First-principles data

We ran DFT (r2SCAN) on Pr6Dy9H4O15F11 (Cm, no. 8) and found that its density is 7.37 g/cm3 and its decomposition energy (negative if stable) is 33 meV per atom.
We ran DFT (r2SCAN) on O3-NaScO2 (R-3m, no. 166) and found that its incompressibility is 115 GPa.
When Gd7Cu16UO32 (P2, no. 3) is calculated with r2SCAN+U, the mean atomic volume is 11 Å3/atom.
We ran DFT (r2SCAN) on Ni9Pt (I4/mmm, no. 139) and found that its density is 10.38 g/cm3, its decomposition energy (negative if stable) is 178 meV per atom, its cohesive energy of the solid is 4.61 eV atom⁻¹ and its total density of states (TDOS) at EF is 1.40 per eV per atom.
We ran r2SCAN+rVV10 on CsCuSc2S4 (P2/m, no. 10) and found that its density is 3.99 g/cm3, its decomposition energy (negative if stable) is 32 meV per atom and its cohesive energy of the solid is 4.96 eV atom⁻¹.
We ran DFT (r2SCAN) on NaGdSi2N4 (I-4, no. 82) and found that its density is 5.18 g/cm3, its decomposition energy (negative if stable) is 42 meV per atom and its cohesive energy of the solid is 5.51 eV atom⁻¹.
We ran DFT (r2SCAN) on the B2Te3O12 (0001) surface (R-3m, no. 166) and found that its ionisation energy is 8.4 eV.
We ran the study of adsorption in HSE06 (starting from r2SCAN+rVV10's structures) on the Li2ThI6 (10-10) surface (P321, no. 150) (slab: large) and found that its HSE06 adsorption energy of CO is -0.57 eV.
When trechmannite (AgAsS2) is calculated with r2SCAN+rVV10, the computed minimum direct band gap is 1.67 eV. In the lab, AgAsS2 (phase not stated) shows a smallest direct gap of 2.14 eV (293 K, photoconductivity spectral maximum).
We ran r2SCAN+rVV10 on Rb15Ga(BF4)Br15 (R3m) and found that its mean atomic volume is 35 Å3/atom.
We ran DFT (r2SCAN) on CaSc8SiS10 (P1) and found that its heat of formation is -2.1 eV atom⁻¹.
When ScWMn2 (Fm-3m, no. 225) is calculated with DFT (PBEsol), the net magnetization is 0.2 Bohr magnetons per atom.
When Nb2VAl (Fm-3m, no. 225) is calculated with r2SCAN+rVV10, the density is 6.74 g/cm3, the cohesive energy of the solid is 5.62 eV atom⁻¹ and the total density of states (TDOS) at EF is 0.71 per eV per atom.
When the orthorhombic perovskite CaVO3 (021) surface is calculated with DFT (r2SCAN) (remark: perhaps lowered by a distortion), the surface energy per unit area is 1.1 J m-2.
When the (112) surface of LaNi2Si2 (I4/mmm) (no spin) is calculated with DFT (r2SCAN), the workfunction is 3.8 eV.
When Sr3Zn2Ga2As2O5 (I4/mmm, no. 139) is calculated with DFT (r2SCAN), the net magnetization is 0.0 Bohr magnetons per atom.
When Ta8N9 (P63/mcm, no. 193) is calculated with DFT (r2SCAN), the incompressibility is 328 GPa.
We ran hybrid DFT (HSE06) on RbGaTe2 (I4/mcm, no. 140) and found that its computed band-gap energy is 1.5 eV.
We ran DFT (r2SCAN) on Ni4ZnAl2Ge (I4/mmm, no. 139) and found that its shear modulus μ is 61 GPa and its E is 164 GPa.
When H_{i} in Zr7N8 (Fmm2, no. 42) is calculated with DFT (LDA), the binding energy for single-H insertion is 1.65 eV, the relaxation volume Ω_rel of an interstitial hydrogen atom is -0.7 Å³ and the change in total magnetic moment of the cell on adding one H atom is 0.00 μB.
We ran DFT (r2SCAN) on Al2V4O13 (P-1, no. 2) and found that its density is 3.27 g/cm3, its decomposition energy (negative if stable) is 16 meV per atom and its cohesive energy of the solid is 6.01 eV atom⁻¹.
When TaAsO4 (I-4, no. 82) is calculated with DFT (r2SCAN), the mean atomic volume is 15 Å3/atom.
We ran r2SCAN+rVV10 on the CsIn2SbSe2 (112) surface (P-4m2, no. 115) and found that its surface energy per unit area is 0.4 J m-2.
When Ca3SiO (R-3, no. 148) is calculated with hybrid DFT (HSE06), the net magnetization is 0.0 Bohr magnetons per atom.
When the MgB2C2 (001) surface (Cmce, no. 64) (slab: large) is calculated with the study of adsorption in HSE06 (starting from r2SCAN's structures), the energy of hydrogen adsorption with the Heyd–Scuseria–Ernzerhof (HSE06) functional is -1.39 eV.
When Cs2LiAlAsP (C2/m) is calculated with r2SCAN+rVV10, the net magnetization is 0.0 Bohr magnetons per atom.
We ran RPBE on the (0001) surface of YNb3Se6 (P6322) and found that its RPBE molecular adsorption energy of CO2 is -1.09 eV.
When the (121) surface of Rh5Ge3 (Pbam) is calculated with DFT (r2SCAN), the surface energy per unit area is 1.7 J m-2.
We ran r2SCAN+rVV10 on Cs3GdF6 (Ia-3, no. 206) and found that its density is 4.35 g/cm3, its decomposition energy (negative if stable) is 62 meV per atom and its cohesive energy of the solid is 4.70 eV atom⁻¹.
We ran DFT (r2SCAN) on MnAuS2 (R-3m) (elements: metals) and found that its minimum anti-site pair energy is 1.73 eV.
When Ti5TaAlSnO (Pmn21, no. 31) is calculated with DFT (PBEsol), the mean atomic volume is 15 Å3/atom.
We ran DFT (r2SCAN) on the Zr2Fe3Co (0001) surface (R-3m, no. 166) and found that its surface energy per unit area is 2.4 J m-2.